DFT results

- Ce4Te3SeF4 (I4mm): SevenNet-0 (machine-learned potential) VRH shear modulus G 22.05 GPa, aggregate Young's modulus Y (VRH) 58.43 GPa, highest zone-center phonon frequency of the computed cell 236.1 cm-1, formation energy referenced to the P4/nmm phases of CeTeF and CeSeF 22.90 meV per atom, Poisson's ratio (Voigt–Reuss–Hill average) 0.325, v_L (polycrystal) 3.551 km/s
- ZrNiBi (Cmcm), sheet, 1 layer: rVV10 heat of formation -0.29 eV/atom
- Zn2KBO3Br2 (R32), antimony at the zinc position (SbZn), 1/14 substitution: DFT (PBEsol) total spin magnetic moment of the cell 1 μ_B, maximum local spin moment 0.204 μ_B
- AgCa2 (P-62m), (10-10) slab, film thickness 14.1 Å: DFT (r2SCAN) (remark: doubtful) DOS within ~0.2 eV of E_F 0.781 states/eV per atom
- Zn4Pt5Fe (P4/mmm), (110) slab, film thickness 7.9 Å: DFT (PBEsol) WF 4.90 eV
- Ca2Cu4SiGe (P-3m1): hybrid DFT (HSE06) DOS within ~0.2 eV of E_F 0.273 states/eV per atom
- In4AgNi (P4/mmm), neutral silver-site vacancy (VAg), 24-atom simulation cell, with respect to the elemental phases: PET-OMat-S (machine-learned potential) defect formation energy 0.56 eV
- In2Sb4Te9 (Cm): HSE06+D3 calculated VBM–CBM gap 0.40 eV